amorphous 2:3:1 indium-gallium-zinc oxide, In atom (bonded to 5 O; 2.65 Å from the defect) at interstitial H (charge -1; as a hydroxyl; nearest metals Ga at 2.5 Å, In at 2.7 Å, In at 2.8 Å, In at 3.0 Å and Ga at 3.0 Å) | DFT (r2SCAN) (remark: not checked against measurements; a learned potential made the glass; it may ionize in a larger cell; metals trap two of the electrons, and in HSE06 such forms are almost never as stable as charge +1; without the cell's charged background, about 0.2 eV higher per unit of positive charge; with the core hole its sign may differ) | ΔEB(In 1s, initial state) with respect to the pristine-film In average: 0.36 eV | initial-state chemical shift of the In 1s XPS binding energy from the same atom's defect-free value: 0.12 eV
a-In-Ga-O (cation ratio In:Ga = 3:1), In atom (bonded to 5 O; 3.45 Å from the defect) (the higher in shift of 2 such) at an O vacancy with one H 3.7 Å away (charge -1; as H on metal; the missing O was bonded to 2 In and 1 Ga; the metals nearest to the vacant site are In at 2.0 Å, In at 2.0 Å, In at 3.4 Å, In at 3.4 Å and In at 3.5 Å) | DFT (r2SCAN) (remark: not checked against measurements; a learned potential made the glass; metals trap two of the electrons, and in HSE06 such forms are almost never as stable as charge +1; without the cell's charged background, about 0.2 eV higher per unit of positive charge; with the core hole its sign may differ) | ΔEB(In 1s, initial state) with respect to the pristine-film In average: -0.09 eV | initial-state chemical shift of the In 1s XPS binding energy from the same atom's defect-free value: -0.03 eV
amorphous In-Zn oxide (In:Zn = 5:1), In atom (with a share of the trapped electrons; neighbours O at 2.17, 2.24, 2.25 and 2.26 Å; nearest metal In at 2.86 Å; 1.8 Å from the defect) at an O vacancy with one H 2.1 Å away (charge -1; as H on metal; the missing O was bonded to 3 In; the metals nearest to the vacant site are In at 1.7 Å, In at 1.8 Å, In at 2.2 Å, In at 3.6 Å and In at 3.9 Å) | DFT (r2SCAN) (remark: not checked against measurements; a learned potential made the glass; the structure isn't a minimum in HSE06; metals trap two of the electrons, and in HSE06 such forms are almost never as stable as charge +1; without the cell's charged background, about 0.2 eV higher per unit of positive charge; with the core hole its sign may differ) | ΔEB(In 1s, initial state) with respect to the pristine-film In average: 0.61 eV | initial-state chemical shift of the In 1s XPS binding energy from the same atom's defect-free value: 0.32 eV
a-In-Ga-O (cation ratio In:Ga = 1:2), In atom (neighbours O at 2.07, 2.07, 2.20, 2.28, 2.28 and 2.53 Å; nearest metal In at 3.02 Å), defect-free, melt-quenched sample 8 | DFT (r2SCAN) (remark: not checked against measurements; a learned potential made the glass) | ΔEB(In 1s, initial state) with respect to the pristine-film In average: 0.53 eV